hybrid DFT (HSE06) gives interstitial Ti in α-NbO2 (I41/a) (remark: this charge state isn't settled) a distance from the Ti atom to its nearest neighbour, O (charge +5) of 2.04 Å, a distance from the Ti atom to its nearest neighbour, O (charge +1) of 1.99 Å and a distance from the Ti atom to its nearest neighbour, O (charge 0) of 2.06 Å.